First-principles data

Formula  Symmetry  lab value  Method  Remark  Formation energy from the elements [eV atom⁻¹]
intermetallic PdMgSn  F-43m, no. 216  -  DFT-r2SCAN  -  -0.6
intermetallic HfAu3  I4/mmm, no. 139  -  DFT-PBEsol  -  -0.5
yttrium gallium nitride (Y4Ga2N)  I4/mmm, no. 139  -  rVV10  doubtful: it includes the strain energy of another functional's geometry  -0.8
calcium zirconium oxide (CaZrO3)  R-3c, no. 167  CaZrO3 (Pnma): formation enthalpy = -1765.2 kJ/mol (298 K)  DFT-r2SCAN  -  -3.6
intermetallic Ir3RhIn4  Im-3m, no. 229  -  PET-OMAD-S (machine-learned potential)  -  -0.1
RbTaOI3Br  P1, no. 1  -  rVV10  -  -1.6
Li4Zn4AsP3  Cm, no. 8  -  DFT-r2SCAN  -  -0.6
La2YLuO6  P21/c  -  DFT-PBEsol  -  -3.5
Ti4InC2As  P-6m2, no. 187  -  DFT-PBEsol  -  -0.9
In2S2Se  Cc, no. 9  -  DFT-HSE06  -  -0.6
intermetallic Be5Cu  F-43m, no. 216  -  RPA@r²SCAN  -  -0.1
BaZnGa  P-6m2  -  vdW-DF3-opt1  -  -0.3
cesium cadmium phosphide (CsCdP)  P-6m2, no. 187  -  DFT-PBEsol  -  -0.3
sodium platinum phosphide (Na2PtP2)  Cmcm, no. 63  -  DFT-r2SCAN  -  -0.6
ordered Sn0.25Si0.75  Cm, no. 8  -  DFT-HSE06  -  0.1
intermetallic Cs4Cu3Ag  Pmm2, no. 25  -  AM05  -  0.4
intermetallic MgAgSn  P63/mmc, no. 194  -  MACE-MPA-0 (machine-learned potential)  -  -0.1
intermetallic Au2CuAgIn8  I4/mmm, no. 139  -  r²SCAN+SOC  -  -0.2
ordered SnS1.5Se0.5  Pmn21, no. 31  -  r²SCAN+rVV10  doubtful: it includes the strain energy of another functional's geometry  -0.6
molybdenum tin sulfide (MoSn2S6)  R-3, no. 148  -  r²SCAN-L  doubtful: it includes the strain energy of another functional's geometry  -0.5
cesium potassium bismuth fluoride (CsKBiF6)  P3m1, no. 156  -  mBEEF  -  -2.6
intermetallic TaIr  Cmmm, no. 65  -  DFT-PBEsol  -  -0.5
FrFeF6  R-3m  -  DFT-HSE06  -  -2.2
CdV2Te4  C2/m  -  DFT-r2SCAN  -  -0.5